hexafluoroacetylacetone (enol) adsorbed on fluorinated monoclinic HfO2(-111), with 18.3 F per nm², associative (non-dissociative) adsorption at 0.76 nm⁻² / r2SCAN+rVV10 (remark: the surface is metastable, as it has a lower form; a bond of the surface opens) / deformation energy of the surface 0.62 eV / deformation energy of the adsorbate 0.41 eV / interaction energy of the deformed adsorbate and surface -2.01 eV / nonlocal dispersion term of the adsorption energy -0.52 eV
OH adsorbed on Si(100)-(2×1) with one NH2 and one H per dimer, all NH2 on the same side of the row, associative (non-dissociative) adsorption at 0.85 nm⁻² / r2SCAN+rVV10 (remark: a bond of the surface opens) / deformation energy of the surface 2.04 eV / deformation energy of the adsorbate 0.01 eV / interaction energy of the deformed adsorbate and surface -4.98 eV / nonlocal dispersion term of the adsorption energy -0.11 eV / zero-point energy change on adsorption 0.14 eV / highest harmonic wavenumber of the adsorbate 3055 cm-1
InMe3 adsorbed on α-cristobalite SiO2(101) with 2.4 OSiMe3 and 2.4 OH per nm², associative (non-dissociative) adsorption at 0.61 nm⁻² / r2SCAN+rVV10 (remark: distant slab atoms move, so it may depend on the cell's size; one of several forms of this termination) / deformation energy of the surface 0.35 eV / deformation energy of the adsorbate 0.08 eV / interaction energy of the deformed adsorbate and surface -1.15 eV / nonlocal dispersion term of the adsorption energy -0.59 eV
hexafluoroacetylacetone (enol) adsorbed on bare α-Al2O3(0001), associative (non-dissociative) adsorption at 0.73 nm⁻² / r2SCAN+rVV10 (remark: at best metastable, as a reacted form is lower in r2SCAN+rVV10; a bond of the surface opens) / deformation energy of the surface 2.12 eV / deformation energy of the adsorbate 2.67 eV / interaction energy of the deformed adsorbate and surface -6.51 eV / nonlocal dispersion term of the adsorption energy -0.60 eV
CoCp(CO)2 adsorbed on AlN(0001), with NH2 on three in four of the top Al atoms and NH3 on the rest, associative (non-dissociative) adsorption at 1.00 nm⁻² / r2SCAN+rVV10 (remark: the slab has an unscreened polarization field) / deformation energy of the surface 0.02 eV / deformation energy of the adsorbate 0.00 eV / interaction energy of the deformed adsorbate and surface -0.62 eV / nonlocal dispersion term of the adsorption energy -0.38 eV
AlEt3 adsorbed on bare Pt(111), associative (non-dissociative) adsorption at 0.94 nm⁻² / r2SCAN+rVV10 (remark: at best metastable, as a reacted form is lower in r2SCAN+rVV10) / deformation energy of the surface 0.03 eV / deformation energy of the adsorbate 0.49 eV / interaction energy of the deformed adsorbate and surface -2.15 eV / nonlocal dispersion term of the adsorption energy -0.84 eV
SiMe4 adsorbed on a free monolayer of MoS2, with one top S in 16 missing, associative (non-dissociative) adsorption at 0.72 nm⁻² / r2SCAN+rVV10 / deformation energy of the surface 0.00 eV / deformation energy of the adsorbate 0.00 eV / interaction energy of the deformed adsorbate and surface -0.40 eV / nonlocal dispersion term of the adsorption energy -0.31 eV
HfCp2Me2 adsorbed on amorphous Si2N2O with 1.7 NH2, 3.4 OH and 3.4 NH per nm², coverage 0.85 per nm², intact / r2SCAN+rVV10 (remark: one small patch, and a learned potential made the glass; the surface is metastable, as it has a lower form) / deformation energy of the surface 0.07 eV / deformation energy of the adsorbate 0.08 eV / interaction energy of the deformed adsorbate and surface -1.03 eV / nonlocal dispersion term of the adsorption energy -0.57 eV
WCl5 adsorbed on 4H-SiC(0001), with one H on each top Si atom, coverage 1.02 per nm², intact / r2SCAN+rVV10 / deformation energy of the surface 0.00 eV / deformation energy of the adsorbate 0.00 eV / interaction energy of the deformed adsorbate and surface -0.36 eV / nonlocal dispersion term of the adsorption energy -0.30 eV / zero-point energy change on adsorption 0.01 eV / highest harmonic wavenumber of the adsorbate 421 cm-1
SiMe3(NEt2) adsorbed on bare RuO2(110), coverage 0.85 per nm², intact / r2SCAN+rVV10 (remark: the slab's magnetism is unchecked; the slab's magnetism is probably much exaggerated; at best metastable, as a reacted form is lower in r2SCAN+rVV10) / deformation energy of the surface 0.09 eV / deformation energy of the adsorbate 0.37 eV / interaction energy of the deformed adsorbate and surface -2.07 eV / nonlocal dispersion term of the adsorption energy -0.74 eV
CH2 adsorbed on the clean, buckled-dimer Ge(100)-p(2×2) surface, associative (non-dissociative) adsorption at 0.78 nm⁻² / r2SCAN+rVV10 (remark: at best metastable, as a reacted form is lower in r2SCAN+rVV10) / deformation energy of the surface 0.72 eV / deformation energy of the adsorbate 0.19 eV / interaction energy of the deformed adsorbate and surface -4.69 eV / nonlocal dispersion term of the adsorption energy -0.13 eV / zero-point energy change on adsorption 0.23 eV / highest harmonic wavenumber of the adsorbate 3147 cm-1
AlCl3 on unpassivated, bare Ru(10-10), associative (non-dissociative) adsorption at 1.09 nm⁻² / r2SCAN+rVV10 / deformation energy of the surface 0.17 eV / deformation energy of the adsorbate 1.51 eV / interaction energy of the deformed adsorbate and surface -5.34 eV / nonlocal dispersion term of the adsorption energy -0.61 eV / zero-point energy change on adsorption 0.01 eV / highest harmonic wavenumber of the adsorbate 412 cm-1
HI on the bare RuAl(110) surface, associative (non-dissociative) adsorption at 1.00 nm⁻² / r2SCAN+rVV10 (remark: at best metastable, as a reacted form is lower in r2SCAN+rVV10) / deformation energy of the surface 0.11 eV / deformation energy of the adsorbate 0.04 eV / interaction energy of the deformed adsorbate and surface -1.07 eV / nonlocal dispersion term of the adsorption energy -0.27 eV / zero-point energy change on adsorption 0.03 eV / highest harmonic wavenumber of the adsorbate 1869 cm-1
HCl/SrO-terminated tetragonal SrTiO3(001) (clean), associative (non-dissociative) adsorption at 0.83 nm⁻² / r2SCAN+rVV10 (remark: the real surface's reconstruction is left out; at best metastable, as a reacted form is lower in r2SCAN+rVV10) / deformation energy of the surface 0.01 eV / deformation energy of the adsorbate 0.00 eV / interaction energy of the deformed adsorbate and surface -0.32 eV / nonlocal dispersion term of the adsorption energy -0.11 eV / zero-point energy change on adsorption 0.05 eV / highest harmonic wavenumber of the adsorbate 2834 cm-1
dicobalt hexacarbonyl tert-butylacetylene adsorbed on bare W(110), coverage 0.67 per nm², intact / r2SCAN+rVV10 (remark: partly dissociated, with a bond stretched by over 18%) / deformation energy of the surface 1.11 eV / deformation energy of the adsorbate 11.12 eV / interaction energy of the deformed adsorbate and surface -20.77 eV / nonlocal dispersion term of the adsorption energy -1.67 eV
RuO4 adsorbed on bare θ-TaN(0001), ending in Ta, coverage 1.12 per nm², intact / r2SCAN+rVV10 (remark: partly dissociated, with a bond stretched by over 18%; the surface is metastable, as it has a lower form; at best metastable, as a reacted form is lower in r2SCAN+rVV10) / deformation energy of the surface 0.80 eV / deformation energy of the adsorbate 9.01 eV / interaction energy of the deformed adsorbate and surface -19.97 eV / nonlocal dispersion term of the adsorption energy -0.51 eV / zero-point energy change on adsorption -0.02 eV / highest harmonic wavenumber of the adsorbate 982 cm-1
SiMe3(OEt) adsorbed on hydroxylated anatase TiO2(001), with 4.7 terminal OH per nm², associative (non-dissociative) adsorption at 0.78 nm⁻² / r2SCAN+rVV10 (remark: the real surface's reconstruction is left out) / deformation energy of the surface 0.08 eV / deformation energy of the adsorbate 0.05 eV / interaction energy of the deformed adsorbate and surface -1.05 eV / nonlocal dispersion term of the adsorption energy -0.39 eV
ClF3 adsorbed on hydroxylated wurtzite ZnO(10-10), with 3.0 terminal OH, 3.0 bridging OH and 3.0 H2O per nm², coverage 0.75 per nm², intact / r2SCAN+rVV10 (remark: partly dissociated, with a bond stretched by over 18%; at best metastable, as a reacted form is lower in r2SCAN+rVV10; a bond of the surface opens) / deformation energy of the surface 1.29 eV / deformation energy of the adsorbate 1.04 eV / interaction energy of the deformed adsorbate and surface -3.56 eV / nonlocal dispersion term of the adsorption energy -0.24 eV / zero-point energy change on adsorption 0.02 eV / highest harmonic wavenumber of the adsorbate 618 cm-1
aniline adsorbed on amorphous InGaZnO4 with 6.9 OH per nm², associative (non-dissociative) adsorption at 0.86 nm⁻² / r2SCAN+rVV10 (remark: one small patch, and a learned potential made the glass; the surface is metastable, as it has a lower form) / deformation energy of the surface 0.38 eV / deformation energy of the adsorbate 0.04 eV / interaction energy of the deformed adsorbate and surface -1.70 eV / nonlocal dispersion term of the adsorption energy -0.47 eV
SiMe3(OMe) adsorbed on bare CoSi2(111), ending in a Si-Co-Si trilayer, associative (non-dissociative) adsorption at 0.91 nm⁻² / r2SCAN+rVV10 / deformation energy of the surface 0.07 eV / deformation energy of the adsorbate 0.32 eV / interaction energy of the deformed adsorbate and surface -1.12 eV / nonlocal dispersion term of the adsorption energy -0.47 eV
O2 adsorbed on TiN(111) with O occupying all sites of the next N layer, associative (non-dissociative) adsorption at 1.08 nm⁻² / r2SCAN+rVV10 (remark: an idealized termination; at best metastable, as a reacted form is lower in r2SCAN+rVV10; a bond of the surface opens) / deformation energy of the surface 2.68 eV / deformation energy of the adsorbate 1.37 eV / interaction energy of the deformed adsorbate and surface -6.24 eV / nonlocal dispersion term of the adsorption energy 0.01 eV / zero-point energy change on adsorption 0.05 eV / highest harmonic wavenumber of the adsorbate 980 cm-1
CH3 on beta-Si3N4 (0001) having 6.0 NH2/nm² plus 6.0 NH/nm², associative (non-dissociative) adsorption at 0.67 nm⁻² / r2SCAN+rVV10 / deformation energy of the surface 0.00 eV / deformation energy of the adsorbate 0.00 eV / interaction energy of the deformed adsorbate and surface -0.15 eV / nonlocal dispersion term of the adsorption energy -0.09 eV / zero-point energy change on adsorption 0.03 eV / highest harmonic wavenumber of the adsorbate 3284 cm-1
atomic Br adsorbed on bare NiSi(010), in the setting Pnma, whose b is the shortest axis, adsorbate density 0.89 nm^-2 / r2SCAN+rVV10 (remark: the thin slab distorts; the surface is metastable, as it has a lower form) / deformation energy of the surface 0.05 eV / interaction energy of the deformed adsorbate and surface -3.46 eV / nonlocal dispersion term of the adsorption energy -0.16 eV / zero-point energy change on adsorption 0.02 eV / highest harmonic wavenumber of the adsorbate 416 cm-1
MeOH adsorbed on GaN(0001), with OH on three in four of the top Ga atoms and H2O on the rest, coverage 0.95 per nm², intact / r2SCAN+rVV10 (remark: the slab has an unscreened polarization field; the surface is metastable, as it has a lower form) / deformation energy of the surface 0.33 eV / deformation energy of the adsorbate 0.06 eV / interaction energy of the deformed adsorbate and surface -1.19 eV / nonlocal dispersion term of the adsorption energy -0.15 eV / zero-point energy change on adsorption 0.05 eV / highest harmonic wavenumber of the adsorbate 3108 cm-1
silylating agent trimethylchlorosilane adsorbed on unpassivated cobalt (0001), associative (non-dissociative) adsorption at 1.19 nm⁻² / r2SCAN+rVV10 (remark: at best metastable, as a reacted form is lower in r2SCAN+rVV10) / deformation energy of the surface 0.05 eV / deformation energy of the adsorbate 0.04 eV / interaction energy of the deformed adsorbate and surface -0.73 eV / nonlocal dispersion term of the adsorption energy -0.43 eV
atomic N adsorbed on bare Cu(100), coverage 0.99 per nm² / r2SCAN+rVV10 / deformation energy of the surface 0.13 eV / interaction energy of the deformed adsorbate and surface -4.76 eV / nonlocal dispersion term of the adsorption energy -0.13 eV / zero-point energy change on adsorption 0.09 eV / highest harmonic wavenumber of the adsorbate 585 cm-1